formula  symmetry  system  functional  remark  surface energy [J/m²]  experiment
monoclinic MgCdHgTe3(010) surface  Cm, #8  4.6 Å film  LDA  doubtful: it includes the strain energy of another functional's geometry  0.4  -
monoclinic SrOsO3(001) surface  C2/m, #12  8.2 Å film  PBEsol  -  1.0  -
tetragonal Pt4AuCu(110) surface  P4/mmm, #123  7.8 Å film  PBEsol  -  2.0  -
orthorhombic RhPt2B(100) surface  Pmmn, #59  6.9 Å film  r2SCAN+SOC  doubtful: it includes the strain energy of another functional's geometry  2.2  -
tetragonal Ca2LaNi(110) surface  P4mm, #99  7.5 Å film  MACE-MPA-0 (machine-learned potential)  -  0.5  -
tetragonal Pb2Sn2S3Se(110) surface  P4mm, #99  11.7 Å film  r²SCAN  -  0.1  -
tetragonal RuIrCuAl(110) surface  P4mm, #99  10.1 Å film  LDA  doubtful: it includes the strain energy of another functional's geometry  2.6  -
orthorhombic Ni5Si(001) surface  Pmmn, #59  9.8 Å film  r²SCAN  -  2.5  -
wurtzite cadmium(II) oxide(11-20) surface  -  5.4 Å film  PBEsol  -  0.9  CdO (Fm-3m): mean surface energy 0.5 J/m² (rough surface enthalpy from heat of dissolution of powder, heat of solution calorimetry)
orthorhombic ZrPtGe(001) surface  Pnma, #62  7.7 Å film  HSEsol  doubtful: it includes the strain energy of another functional's geometry  2.6  -
orthorhombic NbFeGe(100) surface  Pnma, #62  12.5 Å film  PET-OMat-S (machine-learned potential)  -  2.3  -
tetragonal CaRu4Ge6(100) surface  I-42m, #121  9.7 Å film  r²SCAN  doubtful: it includes the strain energy of another functional's geometry  1.8  -